Calculated properties

PBEsol predicts that the (100) surface of Ag4Zn5 (space group I4/mmm) (12.4 Å film) has a DOS near EF (about ±0.2 eV) of 0.283 states/eV per atom.
PBEsol predicts that a cubic Mn2FeGa(110) slab (space group Fm-3m) (6.1 Å thick) has a computed E_gap of 0.00 eV.
PBEsol gives an orthorhombic beryllium silicon nitride(010) slab (space group Pna21) (8.6 Å thick) an electron affinity of 3.06 eV.
PBEsol predicts that a substitutional silicon impurity at the boron site (SiB) (site 3 of 5) in trigonal AlB5N6 (space group P3m1) (with 5% silicon) has a total magnetization of the cell of 0.999 μB and a largest single-site spin moment (m_max) of 0.091 μB.